Computed values

TASK on r²SCAN+rVV10 geometries run on Tc-doped 2H-WSe₂ (P63/mmc) with 4.17% of W sites substituted (6.7×10²⁰ cm⁻³), layered bulk, q = 0 dopants in a periodic supercell, cell fixed at the host r2SCAN+rVV10 lattice, dopant site mm2, spin-orbit coupling not included (remark: not checked against measurements; another form is close in energy, and other methods may prefer it) finished: mean energy of the minority-spin Tc d level in the conduction band (above the valence band edge) = 1.56 eV, bottom of the minority-spin Tc d level in the conduction band (above the valence band edge) = 1.24 eV, top of the minority-spin Tc d level in the conduction band (above the valence band edge) = 1.84 eV, filling of the minority-spin Tc d level in the conduction band = 0.0 %, share on Tc of the minority-spin Tc d level in the conduction band = 32 %